DFT results

Formula; Space group; Case; Functional; ΔEf [eV]
rhombohedral GeBi2Se2Te2; R3m; neutral Se on the Bi site (SeBi) (site 1 of 2), 28-atom cell, from the pure elements; rev-vdW-DF2; 1.27